First-principles data

Compound, Case, Method, Remark, Result
polar orthorhombic (Pca21) Hf0.5Zr0.5O2 with S on 3.12% of the anion sites, "σ = 0, single SQS configuration, Hf16Zr16O62S2", DFT (LDA), -, mean static dielectric constant at fixed strain 23.5; static dielectric constant along the long a axis at fixed strain 21.2; strain-clamped static dielectric constant εbb 25.4; static dielectric constant along the polar c axis at fixed strain 23.8
"P42/nmc Hf0.5Zr0.5O2 containing 12.5 cation% Al, 6.25 cation% Si and compensating vacancies on 3.12% of O sites", "σ = 0, single SQS configuration, Hf13Zr13Al4Si2O62", DFT (LDA), "the same calculation in r2SCAN+rVV10 missed its lab check; the tetragonal cell is distorted, and is tetragonal only on average; linear only in small fields", mean static dielectric constant at fixed strain 28.1; lowest eigenvalue of the clamped static dielectric tensor 23.0; middle eigenvalue of the static dielectric tensor at fixed strain 25.4; largest principal static relative permittivity ε^S 35.9